Task: estimate the HSE06 hybrid DFT result for Mo2TaSi6 (C2/m).
Answer: calculated energy gap 0.00 eV

Q: What does TASK give for pyrochlore Pt2Nd2O7?
A: The max. atomic spin moment m_s is 2.880 Bohr magnetons.

Q: What does MACE-MPA-0 (machine-learned potential) give for a neutral nitrogen self-interstitial in PtCaN (P42/mmc) (24-atom supercell, referenced to the pure elements)?
A: The energy of formation is 1.87 eV.

Task: estimate the PBEsol+DMFT result for Co4Mn (I4/m).
Answer: calculated energy gap 0.00 eV

Task: estimate the HISS+SOC result for Cu2PdPt(110) (Fm-3m) (film thickness 6.3 Å) (remark: doubtful).
Answer: DOS within ~0.2 eV of E_F 0.447 states/eV per atom

Task: estimate the r2SCAN meta-GGA result for a neutral S interstitial in ScPd5S (P4/mmm) (28-atom cell).
Answer: DOS within ~0.4 eV of E_F 0.404 states/eV per atom

Q: What does HSE06 hybrid DFT give for a platinum dopant on a silicon site in MgSiO3 post-perovskite (Cmcm) (site fraction 1/6)?
A: The a-axis lattice constant is 2.741 angstrom, the cell length b is 9.159 angstrom, the lattice parameter c is 6.739 angstrom, the average of the 6 shortest interatomic distances from the doping site is 1.980 angstrom and the relative change in volume per atom is 4.686 %.

Task: estimate the DFT (PBEsol) result for a neutral aluminum vacancy in AlAuV4C2 (P-6m2) (supercell of 32 atoms).
Answer: DOS within ~0.4 eV of E_F 0.612 states/eV per atom

Task: estimate the PET-OMat-S (machine-learned potential) result for Al2Pt4YMg (R-3m) (remark: without LO-TO splitting).
Answer: ω_max(Γ) 369 cm-1

Task: estimate the r²SCAN+D3(BJ) result for TaSn2VSe8 (P2/m).
Answer: cell volume per atom 24.3 Å3/atom

Q: What does r2SCAN meta-GGA give for neutral zinc on the cobalt site (site 2 of 3) in ZnCo3Y4 (Pmm2) (supercell of 32 atoms) (remark: doubtful: the result may have an error that comes from the set-up or the analysis)?
A: The mean outward displacement of first-shell atoms from the defect site is 0.016 angstrom.

Q: What does PET-OMAD-S (machine-learned potential) give for a calcium dopant on a barium site (14-fold site) in Ag3Ba5 (P63/mcm) (site fraction 1/20)?
A: The substitution energy E_sub is -0.14 eV.